Simulation summary

Calculations on an inhibitor layer of chlorotrimethylsilane (bound by SiMe3Cl + H* → SiC3H9* + HCl) on SiOCH model surface of methylated a-SiO2 (2.8 Si-CH3/nm², 1.4 OH/nm²) (cell footprint 1.45 nm²) with rev-vdW-DF2//r2SCAN+rVV10 (remark: r2SCAN+rVV10 missed its lab check on layers' densities and losses; another form might fill its gaps; one patch of a glass that a learned potential made; the slab may have a lower form; this layer may not form) yield a θ_sat, until sites run out or further molecules gain over 0.5 eV less than the first of 0.7 molecules per nm².

Calculations on an inhibitor layer of methanesulfonic acid (bound by MeSO3H → CH3SO3* + ½ H2) on clean (0001) surface of ruthenium (cell footprint 1.57 nm²) with RPBE//r2SCAN+rVV10 (remark: r2SCAN+rVV10 missed its lab check on layers' densities and losses) yield a θ_sat, until sites run out or further molecules gain over 1.4 eV less than the first of 4.4 molecules per nm².

With optB88-vdW//r2SCAN+rVV10, we obtain for an inhibitor layer of pyrrole (bound by pyrrole → C4H4N* + ½ H2) on bare TiN(100) (1.78 nm² cell) (remark: r2SCAN+rVV10 missed its lab check on layers' densities and losses) a θ_sat, until sites run out or further molecules gain over 0.7 eV less than the first of 3.9 molecules per nm².

Calculations on an inhibitor layer of aniline (bound by aniline → C6H6N* + H*) on pristine amorphous HfO2 (cell footprint 1.19 nm²) with r2SCAN+rVV10 (remark: this method missed its lab check on layers' densities and losses; one patch of a glass that a learned potential made) yield a θ_sat, until sites run out or further molecules gain over 0.5 eV less than the first of 1.7 molecules per nm².